Simulation summary

[GAM] Ni5Cu (P-6m2): N(E) within ~0.2 eV of EF = 1.728 states/eV per atom, spin polarization near EF = -82.17 %, maximum atom-resolved spin moment = 0.715 μB
[PBEsol] PbZn4S3Se2 (#107): mean atomic volume = 20.1 A^3/atom
[r2SCAN] Na2AlBO4 (#82): me* = 0.47 mₑ
[TPSS] Ni3In (Pm-3m), +3.6% shear strain between [110] and [001]: N(E) within ~0.2 eV of EF = 0.876 states/eV per atom, mean carrier speed at the Fermi energy = 2.576 10⁵ m/s, spin polarization near EF = -58.33 %, maximum atom-resolved spin moment = 0.279 μB, strain energy per atom = 5.687 meV/atom, shear stress τ = 4.017 GPa
[HSE06] Ag3AuHg2O8 (#2), under uniaxial strain of +2% in the [100] direction: mean atomic volume = 13.0 A^3/atom
[HSE06] Cd3SbI3 (#221): N(E) within ~0.2 eV of EF = 0.165 states/eV per atom
[PBEsol] RbKMg2BiSb (Amm2): energy difference ΔE with respect to the Imm2 ordered configuration = -0.272 meV/atom
[N12] Cd4Mg2SeTe5 (#8), lattice fixed to that of Hg4Mg2SeTe5: me* = 0.10 mₑ
[r2SCAN] YIn3Ge4O14 (R-3m): me* = 0.25 mₑ
[N12] ZrAgSn (#189), lattice fixed to that of ZrAgAl: N(E) within ~0.2 eV of EF = 0.744 states/eV per atom
[r2SCAN] InNiGaF6 (#149): B0 = 44 GPa
[r2SCAN] Cd5Be3S7Te (#8): formation energy = -0.81 eV/atom
[vdW-DF-cx] IrCoPbO6 (#162) (remark: doubtful: it includes the strain energy of another functional's geometry): energy difference ΔE with respect to the P312 ordered configuration = 63.48 meV/atom
[r2SCAN] NiWSe4 (#13), under uniaxial strain of -1.5% in the [100] direction: N(E) within ~0.4 eV of EF = 0.627 states/eV per atom, strain energy per atom = 1.077 meV/atom, uniaxial normal stress (compression negative) = -1.150 GPa
[rVV10] C6H10Br2N2Pt (P21/c): me* = 4.05 mₑ
[PET-OMat-S (machine-learned potential)] EuNi2In2 (#12) (remark: without LO-TO splitting): maximum zone-center phonon frequency (no LO-TO splitting) = 221 cm⁻¹
[HSE06] NaLi2CrO4 (#121), external pressure of 7.5 GPa: net spin moment = 0.12 μ_B/atom
[PET-OMAD-S+D3(BJ) (machine-learned potential)] Na3ScCl6 (#148): G_VRH = 11.32 GPa, Young's modulus (Voigt–Reuss–Hill average) = 29.76 GPa, elastic constant C11 = 38.90 GPa, elastic constant C12 = 18.43 GPa, elastic constant C13 = 21.44 GPa, elastic constant C33 = 41.17 GPa
[r2SCAN] Pb2CdSnS4 (Cmmm): median optical excitation energy = 3.349 eV
[PBEsol] Nb3Mo2Al (P4/mmm): elastic constant C33 = 288.4 GPa, elastic constant C44 = 65.27 GPa, Poisson's ratio from the Hill-averaged bulk and shear moduli = 0.324, polycrystalline P-wave velocity = 5.987 km/s, S-wave velocity of the polycrystalline material = 3.052 km/s, Debye characteristic temperature from elastic data = 400.8 K
[r2SCAN+rVV10] GeIn4STe6 (#164), biaxial ε∥ = -3%, (0001) plane: lattice parameter a = 4.061 Å, lattice parameter c = 23.96 Å, crystal density = 6.452 g/cm³, avg. NN distance rNN = 2.855 Å, minimum first-shell distance around Ge = 2.913 Å, maximum distance from Ge to its first-shell neighbors = 2.913 Å
[HSE06] PdPtAgZn (#139): formation energy = -0.44 eV/atom
[PET-MAD-S 1.6 (machine-learned potential)] HfRh2Cu (#123): lowest optical phonon frequency at Γ (imaginary shown as negative) = 119.0 cm⁻¹
[TM] In3B2NAs4 (#44): N(E) within ~0.2 eV of EF = 0.172 states/eV per atom